OH-terminated α-cristobalite SiO₂(101) with 4.9 single Si-OH groups per nm², band of the Si-O stretch of OH bonded to Si (mixed with the bend of OH bonded to Si; motion of the slab's own bonds; 5 modes per cell) at the reacting site before the step O-H* + HfCp(NMe2)3 → O-Hf(NMe2)3* + CpH, 1.6 nm² per periodic cell
functional: rev-vdW-DF2
mean internuclear distance r of the bonds taking part in the stretch: 1.644 angstrom